Computed values

Crystal & System & Functional & Remark & Change in the barrier to electrons at the gate electrode (positive when the effective work function goes up) [eV] \\
\hline
H interstitial in an amorphous HfO$_2$ stack sandwiched between TiN(001) electrodes, with 5.2 more O atoms per nm² & depth in electrode 3.2 Å (from interface 1), sheet density 8.6×10¹³ cm⁻² & HSE06 & one site in one model; only its sign was checked against measurements & 0.00 \\